Simulation summary

Task: estimate the r²SCAN result for intermetallic Mn₂RuAl₂Ga in I4mm, No. 107 (remark: doubtful: the cell and its end members may not have kept one structure).
Answer: energy of mixing ΔE_mix (reference states: Mn₂RuAl₃ and Mn₂RuGa₃, both in space group P4/mmm) -3.553 meV per atom